Computed values

Crystal; Case; Functional; Remark; Surface energy (mean of both faces, relative to the crystal and free H2O at 0 K) [J/m2]
freestanding (101)-oriented nonpolar Pbcn ZrO2 thin film with a thickness of 8 cation layers; indexed on a 5.0 × 5.6 × 5.2 Å cell, with 2 H2O taken up on each face per 41 Å² cell; PBEsol on r2SCAN+rVV10 geometries; "the same calculation in r2SCAN+rVV10 missed its lab check; the Pbcn crystal isn't quite a minimum; it may have no barrier to the lower form; only metastable"; 0.15